Calculated properties

[HSE06+D3] mercury aluminum telluride HgAl2Te4 (I-42m): formation energy = -0.43 eV per atom
[r2SCAN] ThNF (Pnma), (101) surface: γ_surf = 0.87 J/m^2
[r2SCAN] intermetallic MgAuIn (P-62m): magnetic moment = 0.00 μ_B/atom
[PBE hop and exchange barriers with kinetic Monte Carlo] Au deposited on strained Pd(100) (ε = −2%) at 470 K with a flux of 100 ML/s: fraction of atoms exchanged into the seed layer = 0.0 %
[PBEsol] Si: silicon with 1 As and 3 Si added, in charge state +2, structure 98cc52: energy difference ΔE with respect to the starting configuration = 0.35 eV
[HSE06] K2SiS3 (C2/m): calculated smallest direct band-gap energy Eg,dir = 3.88 eV
[r2SCAN] intermetallic ErTmIr2 (Fm-3m) (remark: 4f moments left out; the magnetic order is undecided): magnetic moment = 0.00 μ_B/atom
[r2SCAN+rVV10] ZrGeSb (I4/mmm): formation energy = -0.65 eV per atom
[r2SCAN+rVV10] BaBe2O3 (R-3m): ρ = 4.38 g/cm^3, cohesion energy = 5.98 eV per atom
[r2SCAN] SrNb2O11P2 (R32): ρ = 4.06 g/cm^3, decomposition energy (negative if stable) = 15 meV/atom, cohesion energy = 6.13 eV per atom
[r2SCAN] ZnTe, doped with 10^19.3 cm⁻³ As, grown at 1000 °C with anion share 0: common logarithm of the number of holes per cubic centimeter = 19.30, thermodynamic supersaturation = -0.597 eV
[HSE (33% exact exchange) defect energies in mass action] SnO, doped with 10^19.6 cm⁻³ Li, grown at 680 °C with anion share 1 (remark: in holes, at the solubility limit): common logarithm of the doping limit per cubic centimetre = 19.57
[r2SCAN+rVV10] thorium tin fluoride ThSnF8 (Pm): atomic volume = 15.6 Å³/atom
[r2SCAN+rVV10] holmium zirconium antimonide HoZrSb (I4/mmm): formation energy = -0.93 eV per atom
[r2SCAN] pyrochlore Sn2La2O7: atomic volume = 14.0 Å³/atom
[HSE06] CuPN2 (R-3m): calculated band gap Eg = 1.60 eV